First-principles data

* B1 Hf1 Ni1 Ru2 (P4/mmm): DFT-r2SCAN number of electrons in occupied 2p states per B atom 2.5, occupied B 2p band center relative to the Fermi level -4.78 eV
* Al2 Cr1 Cu1 Ir2 Zr2 (P4̄m2): DFT-r2SCAN number of electrons in occupied 3d states per Cu atom 9.7, occupied Cu 3d band center relative to the Fermi level -3.43 eV, number of electrons in occupied 3p states per Al atom 2.5, occupied Al 3p band center relative to the Fermi level -3.56 eV
* Br8 Mn3 Pb1 (R3̄m): r²SCAN+U+rVV10 number of electrons in occupied 6s states per Pb atom 2.0, normalized first moment of the occupied Pb 6s projected density of states about the VBM -6.38 eV, number of electrons in occupied 6p states per Pb atom 1.5, number of electrons in occupied 3d states per Mn atom 5.2, normalized first moment of the occupied Mn 3d projected density of states about the VBM -3.54 eV, number of electrons in occupied 4p states per Br atom 5.5
* Cs2 Po4 Rb1 Ta1 (I4̄2m): r²SCAN+rVV10 number of electrons in occupied 5p states per Cs atom 6.0, normalized first moment of the occupied Cs 5p projected density of states about the VBM -8.59 eV, number of electrons in occupied 4p states per Rb atom 6.0, normalized first moment of the occupied Rb 4p projected density of states about the VBM -11.18 eV, number of electrons in occupied 5d states per Ta atom 3.7, normalized first moment of the occupied Ta 5d projected density of states about the VBM -1.65 eV
* Hf2 In1 N1 Ti1 (P4/mmm): DFT-r2SCAN number of electrons in occupied 5p states per In atom 2.5, occupied In 5p band center relative to the Fermi level -3.07 eV, number of electrons in occupied 2p states per N atom 4.1, occupied N 2p band center relative to the Fermi level -5.64 eV
* Cu3 I3 P4 S3 (Pnma): r²SCAN+rVV10 number of electrons in occupied 3d states per Cu atom 9.8, normalized first moment of the occupied Cu 3d projected density of states about the VBM -1.96 eV, number of electrons in occupied 3p states per P atom 3.2, number of electrons in occupied 3p states per S atom 4.3, number of electrons in occupied 5p states per I atom 5.5, normalized first moment of the occupied I 5p projected density of states about the VBM -2.83 eV
* Ag1 Al2 Y1 (R3̄m): DFT-r2SCAN number of electrons in occupied 4d states per Y atom 2.2, occupied Y 4d band center relative to the Fermi level -1.85 eV, number of electrons in occupied 4d states per Ag atom 9.7, occupied Ag 4d band center relative to the Fermi level -5.73 eV, number of electrons in occupied 3p states per Al atom 2.4, occupied Al 3p band center relative to the Fermi level -3.10 eV
* B4 Fe1 Yb1 (Pbam): DFT-r2SCAN number of electrons in occupied 5d states per Yb atom 2.0, occupied Yb 5d band center relative to the Fermi level -5.13 eV, number of electrons in occupied 4f states per Yb atom 13.5, occupied Yb 4f band center relative to the Fermi level -0.58 eV, number of electrons in occupied 3d states per Fe atom 6.7, occupied Fe 3d band center relative to the Fermi level -2.56 eV
* Fr2 I6 Rb1 Sc1 (Fm3̄m): r²SCAN+rVV10 number of electrons in occupied 4p states per Rb atom 6.0, normalized first moment of the occupied Rb 4p projected density of states about the VBM -9.77 eV, number of electrons in occupied 3d states per Sc atom 1.6, number of electrons in occupied 5p states per I atom 5.6, normalized first moment of the occupied I 5p projected density of states about the VBM -1.16 eV
* Au1 Cu5 Pt6 (Immm): DFT-r2SCAN number of electrons in occupied 5d states per Pt atom 9.1, occupied Pt 5d band center relative to the Fermi level -2.90 eV, number of electrons in occupied 3d states per Cu atom 9.7, occupied Cu 3d band center relative to the Fermi level -2.29 eV, number of electrons in occupied 5d states per Au atom 9.6, occupied Au 5d band center relative to the Fermi level -4.56 eV
* Ir1 La3 Sb1 (Pnma): r²SCAN+rVV10 number of electrons in occupied 5s states per Sb atom 1.5, occupied Sb 5s band center relative to the Fermi level -9.20 eV, number of electrons in occupied 5p states per Sb atom 3.7, occupied Sb 5p band center relative to the Fermi level -2.41 eV
* Bi1 F6 Sr1 (R3̄m): r²SCAN+rVV10 number of electrons in occupied 6s states per Bi atom 1.5, occupied Bi 6s band center relative to the Fermi level -8.38 eV, number of electrons in occupied 6p states per Bi atom 0.9, occupied Bi 6p band center relative to the Fermi level -5.35 eV, number of electrons in occupied 2p states per F atom 5.6, occupied F 2p band center relative to the Fermi level -3.78 eV
* Ba2 Rh1 Zn4 (I4/mmm): DFT-r2SCAN number of electrons in occupied 5p states per Ba atom 6.0, occupied Ba 5p band center relative to the Fermi level -14.35 eV, number of electrons in occupied 4d states per Rh atom 9.0, occupied Rh 4d band center relative to the Fermi level -2.55 eV, number of electrons in occupied 3d states per Zn atom 10, occupied Zn 3d band center relative to the Fermi level -7.22 eV
* Ag3 Ge1 Te4 (I4̄2m): r²SCAN+rVV10 number of electrons in occupied 4d states per Ag atom 9.8, occupied Ag 4d band center relative to the Fermi level -4.11 eV, number of electrons in occupied 4s states per Ge atom 1.4, occupied Ge 4s band center relative to the Fermi level -9.39 eV, number of electrons in occupied 4p states per Ge atom 2.4, number of electrons in occupied 5s states per Te atom 1.8
* Al3 Zr4 (P6/mmm): DFT-r2SCAN number of electrons in occupied 4d states per Zr atom 3.1, occupied Zr 4d band center relative to the Fermi level -1.42 eV, number of electrons in occupied 3p states per Al atom 2.4, occupied Al 3p band center relative to the Fermi level -2.81 eV
* Al4 Au1 Pd3 Y2 (P4̄m2): DFT-r2SCAN number of electrons in occupied 3p states per Al atom 2.3, occupied Al 3p band center relative to the Fermi level -2.94 eV